Simulation summary

| crystal | space group | system | functional | remark | ω_max(Γ) [1/cm] |
|---|---|---|---|---|---|
| V-W-Mo compound V2WMo | Fm-3m | under 3 GPa pressure | DFT (LDA) | without LO-TO splitting | 304 |
| rhombohedral lanthanum aluminium oxide | - | - | DFT (PBEsol) | without LO-TO splitting | 752 |
| Ti3AuN | Pm-3m | - | HISS | doubtful: the cells may be in different spin or electronic states, so their differences needn't come from the stated change; without LO-TO splitting | 661 |
| RbZn4P2As | P4/mmm | - | DFT (LDA) | without LO-TO splitting | 318 |
| KSbS2 | C2/c | +1.5% uniaxial deformation along [010] | DFT (PBEsol) | without LO-TO splitting | 322 |
| ZrSnSeTe3 | P3m1 | - | r2SCAN+rVV10 | without LO-TO splitting | 228 |
| Hf2Nb2N3 | Imm2 | - | DFT (PBEsol) | without LO-TO splitting | 610 |
| TiSe2Cl2 | P-1 | - | r2SCAN+D3(BJ) | without LO-TO splitting | 358 |